First-principles data

We ran PET-OMat-S (machine-learned potential) on tetragonal Hf$_2$Pt$_2$InSb [No. 122] and found that its elastic constant C44 is 68.54 GPa, its Poisson's ratio (Hill average) is 0.292, its longitudinal speed of sound in a polycrystal is 4.098 km/s, its transverse speed of sound in a polycrystal is 2.220 km/s and its elastic Debye temperature is 264.8 K.

We ran DFT (r2SCAN) on the tetragonal Mg$_4$Au$_5$Al(110) surface [No. 123] (film thickness 9.2 Å) and found that its mean distance to the nearest neighbour is 2.756 Å, its distance between the film's outermost nuclei is 7.022 Å and its shortest distance between two atoms is 2.658 Å.

We ran PET-OMat-S (machine-learned potential) on hexagonal MoNi$_5$ [No. 189] (remark: without LO-TO splitting) and found that its highest zone-center phonon frequency is 287 cm-1.

When ilmenite-type zinc metagermanate is calculated with DSH, the theoretical widest gap near the Fermi level is 5.782 eV and the theoretical gap between filled and empty levels is 5.782 eV.

We ran DFT (r2SCAN) on Zn-site Ga in hexagonal Ag$_3$ZnIn$_3$ [No. 194] (1-in-4 replacement) and found that its lattice constant a is 8.721 Å, its lattice constant c is 4.379 Å, its mean distance from the doped site to its 9 nearest neighbours is 2.801 Å and its change in volume per atom is 1.131 %.

When orthorhombic ordered Zr$_3$Se$_{1.5}$S$_{0.5}$ [No. 38] is calculated with DFT (r2SCAN), the density is 6.249 g/cm³, the mean distance to the nearest neighbour is 2.717 Å, the lattice constant a is 5.102 Å, the lattice constant b is 5.105 Å, the lattice constant c is 16.66 Å and the mean distance from Se to its 5 nearest neighbours is 2.758 Å.

We ran HSE12s+SOC on orthorhombic HfPdGa$_2$ [No. 62] and found that its theoretical band gap is 0.0 eV.

When Ge on a lattice site in fcc iron (1-in-27 replacement) is calculated with hybrid DFT (HSE06) (remark: doubtful), the net spin moment of the cell is 78.89 μB.

When triclinic Ag$_4$Zn$_2$SnSiO$_8$ [No. 1] is calculated with hybrid DFT (HSE06), the formation energy is -1.2 eV/atom.

We ran MACE-MPA-0 (machine-learned potential) on the neutral O vacancy (site 2 of 4) in rhombohedral Cu$_2$ZnO$_4$ [No. 160] (supercell size: 28 atoms, reference: pure elements) and found that its formation energy is 0.5 eV.

When Pt-site Ni in tetragonal PtAu$_2$ [No. 139] (1-in-9 replacement) is calculated with DFT (r2SCAN), the substitution energy is 0.2 eV.

When the hexagonal MgIn$_2$As$_2$(11-20) surface [No. 194] (film thickness 8.1 Å) is calculated with DFT (r2SCAN), the theoretical band gap is 0.3 eV.

We ran hybrid DFT (HSE06) on the neutral Co vacancy in trigonal Ru$_2$CoNi$_3$Al$_6$ [No. 156] (supercell size: 48 atoms, reference: pure elements) (remark: doubtful: it includes the strain energy of another functional's geometry) and found that its formation energy is 0.9 eV.

We ran HISS+SOC on the orthorhombic WCr(001) surface [No. 74] (film thickness 12.8 Å) (remark: doubtful: it includes the strain energy of another functional's geometry) and found that its surface energy is 3.9 J/m2.

We ran hybrid DFT (HSE06) on the (110) face of tetragonal ScTe (scandium monotelluride) [No. 129] (film thickness 5.6 Å) and found that its theoretical band gap is 0.0 eV.

When cubic ZrNbMn$_2$ [No. 225] is calculated with DFT-PBEsol, the elastic Debye temperature is 394.9 K.

We ran MACE-MPA-0 (machine-learned potential) on orthorhombic Ca$_3$Ga$_2$Ge$_2$ [No. 71] and found that its bulk modulus is 46 GPa.

When Cu-site Ru in chalcopyrite copper gallium sulfide [No. 122] (1-in-10 replacement) is calculated with DFT (LDA), the theoretical widest gap near the Fermi level is 0.305 eV and the theoretical gap between filled and empty levels is 0.305 eV. When undoped CuGaS2 (chalcopyrite, I-42d) is measured, the band gap is 2.38 eV (298 K).

When the (11-20) surface of CaAuAs [P63mc] (11.0 Å film) is calculated with DFT (LDA) (remark: doubtful: it includes the strain energy of another functional's geometry), the surface energy is 0.9 J/m2.

We ran r²SCAN+rVV10 on trigonal ordered Hg$_{0.25}$Zn$_{0.75}$S [No. 156] and found that its theoretical band gap is 1.2 eV.

When orthorhombic InSb$_3$S$_6$ [No. 36] is calculated with rVV10, the lattice constant a is 11.34 Å, the lattice constant b is 13.89 Å and the lattice constant c is 6.768 Å.

When Si-site Bi in tetragonal Y$_2$Pd$_5$Si$_2$ [No. 123] (1-in-8 replacement) is calculated with r²SCAN-L, the density of states within about 0.4 eV of the Fermi level is 0.343 states/eV per atom.

When Cd-site In (next to 2 S and 2 Se) in tetragonal ordered CdS$_{0.75}$Se$_{0.25}$ [No. 115] (1-in-16 replacement) is calculated with hybrid DFT (HSE06), the theoretical widest gap near the Fermi level is 1.636 eV and the theoretical gap between filled and empty levels is 0.000 eV.

We ran hybrid DFT (HSE06) on Sb substituting for As in Sc5As4S [I4/m] (1 in 16) and found that its density of states within about 0.4 eV of the Fermi level is 0.196 states/eV per atom.